First-principles data

Compound; Space group; Case; Theory; Result
O4RhRu; I41md; -; r2SCAN; "Rh 4d orbital occupancy per atom 7.0; Rh 4d-band center vs. EF (occupied states) -3.40 eV; Ru 4d orbital occupancy per atom 5.9; Ru 4d-band center vs. EF (occupied states) -3.50 eV; O 2p orbital occupancy per atom 4.8; O 2p-band center vs. EF (occupied states) -4.77 eV"
PtTe5; P2/m; -; r²SCAN+rVV10; "reflectance at 450 nm 67 %; reflectance at 550 nm 67 %; reflectance at 633 nm 70 %; reflectance at 650 nm 71 %"
O2Si; P6322; -; r²SCAN + SOC; "spin splitting of the valence band 12 meV; magnitude of the conduction-band spin splitting 0.00 meV"
BaNa2Si4; Ima2; -; r2SCAN; "effective mass of holes in the c direction 0.40 m0; hole effective mass along [010] 0.66 m0; hole effective mass along a 1.9 m0"
C12H12Cl4N10Zn; P-1; -; r²SCAN+rVV10; "Zn 3d orbital occupancy per atom 10; occupied Zn 3d band centre relative to the VBM -4.47 eV; C 2p orbital occupancy per atom 2.7; occupied C 2p band centre relative to the VBM -5.12 eV; N 2p orbital occupancy per atom 3.3; occupied N 2p band centre relative to the VBM -4.95 eV"
AuLaSb; P3m1; 121Sb nuclear gamma resonance (NGR) spectrum; r²SCAN+rVV10; "chemical isomer shift of antimony with respect to InSb 1.33 mm/s; signed quadrupole coupling constant (QCC) of Sb 4.73 mm/s; main component Vzz of the EFG tensor at Sb -10.8 ×10²¹ V/m²; ηQ(Sb) 0.00"
ClCs6F3H2; C2/m; -; r²SCAN+rVV10; "F 2p orbital occupancy per atom 5.9; occupied F 2p band centre relative to the VBM -3.04 eV"
BaCuO7Te2; Ama2; -; HSE06; "theoretical minimum direct energy gap 3.75 eV; theoretical band gap including spin-orbit coupling 3.64 eV"
AgAuBa3; P-1; -; r2SCAN; "Fermi-level DOS projected onto Ba 5d orbitals (per eV per Ba atom) 1.07; Fermi-level DOS projected onto Ag 4d orbitals (per eV per Ag atom) 0.027; Fermi-level DOS projected onto Au 5d orbitals (per eV per Au atom) 0.037"
Cl6In2LiNp; C2/m; -; r²SCAN+rVV10; magnetisation μ0M 0.17 T
C15H16ClCuN3O2; P-1; -; r²SCAN+rVV10; "N 2p orbital occupancy per atom 3.4; occupied N 2p band centre relative to the VBM -4.93 eV; H 1s orbital occupancy per atom 0.6; occupied H 1s band centre relative to the VBM -5.79 eV; Cu 3d orbital occupancy per atom 9.3; occupied Cu 3d band centre relative to the VBM -2.18 eV"
K3(CO3)2; Pnnm; -; r2SCAN; "elastic shear modulus 8.3 GPa; Young's modulus of elasticity 22.5 GPa; Poisson ratio 0.36; ρ 2.11 g cm⁻³; inverse volume compressibility 26.3 GPa; A^U 2.0"
HfZrCu4Al2; P-6m2; -; r2SCAN; "Al 3p orbital occupancy per atom 2.7; Al 3p-band center vs. EF (occupied states) -3.09 eV"
CuHg2AlS4; I-4; -; r2SCAN; effective mass of electrons 0.13 m0
MnIr5; Amm2; -; r2SCAN; "plasma energy 4.61 eV; square root of the mean-square Fermi velocity 3.53 ×10⁵ m/s; interconnect figure of merit ρλ 8.85 ×10⁻¹⁶ Ω m²; smallest intraband plasma frequency 3.60 eV; largest principal plasma frequency 5.42 eV; product of bulk resistivity and mean free path (ρ0λ) along the optimal axis 7.09 ×10⁻¹⁶ Ω m²"
CoIr2Ni8; C2/m; -; r2SCAN; "Fermi-level DOS projected onto Co 3d orbitals (per eV per Co atom) 1.18; Fermi-level DOS projected onto Ni 3d orbitals (per eV per Ni atom) 0.94; Fermi-level DOS projected onto Ir 5d orbitals (per eV per Ir atom) 0.79"
Ga2Sr2Zn; C2/m; -; r2SCAN; "λ_dip (reflectance) 420 nm; dip reflectance 48 %"
Cs2InSb; Amm2; -; r²SCAN+rVV10; valence-band separation Ev1 − Ev2 0.63 eV
BaO4Pb3; P-62c; -; r2SCAN; "mean atoms-in-molecules (AIM) basin volume for Ba 25.3 Å^3; mean atoms-in-molecules (AIM) basin volume for Pb 27.8 Å^3; mean atoms-in-molecules (AIM) basin volume for O 14.8 Å^3"
Ga5HfNi2; I4/mmm; -; r2SCAN; "single-crystal elastic constant C11 224 GPa; single-crystal elastic constant C12 70.1 GPa; single-crystal elastic constant C13 92.5 GPa; single-crystal elastic constant C33 216 GPa; single-crystal elastic constant C44 76.9 GPa; single-crystal elastic constant C66 67.5 GPa"
Br8KPuSr2; P2/m; -; r²SCAN+U; V/N 38.4 Å^3/atom
BiLa2S6Tl3; C2/m; -; r²SCAN+rVV10; "effective mass of holes at 8° to the ab-plane normal 0.46 m0; hole effective mass at 8° from the a axis 0.65 m0; hole effective mass along [010] 0.70 m0"
LaP4PaSr2; P2/m; -; r²SCAN+rVV10 shifted to the HSE06 gap; "long-wavelength limit of the optical refractive index n∞ 3.36; optical dielectric constant 11.3; n at 589 nm 3.55; long-wavelength birefringence 0.276; 589 nm birefringence 0.764; absorption threshold for vertical transitions at α = 1 μm⁻¹ 1.00 eV"
Br9Cr2Cs3Li; P-3m1; -; r²SCAN+U+rVV10 shifted to the HSE06 gap; "theoretical blueshift of the absorption onset from the bandgap 0.10 eV; absorption threshold for vertical transitions at α = 10 μm⁻¹ 0.60 eV; direct contribution to the absorption coefficient at 589 nm 9.8 per μm; ideal solar conversion efficiency of a 0.5 micron thick PV cell without phonon-assisted absorption 8.7 %"